Formula  Space group  Case  Method  Lowest static phonon frequency in the supercell at 900 K (SCPH, machine-learned potential) [cm-1]  SCPH static frequency of the lowest cell-doubling phonon at 900 K with an MLIP [cm-1]  Static frequency of the lowest Γ-point optical phonon at 900 K from SCPH with a machine-learned potential [cm-1]  σ^A (900 K, SCPH, MLIP, incl. zero-point motion)  Mean atomic volume at 900 K by SCPH with a machine-learned force field (MLFF) [Å³ per atom]  MLIP-based SCPH lattice vibrational free energy at 900 K [meV atom⁻¹]
La6Ir3Pt  P21/m  temperature: 900  PET-OMat, anharmonic (SCPH), on a structure that the potential relaxed and DFT didn't  11  11  21  0.40  30.22  -491.4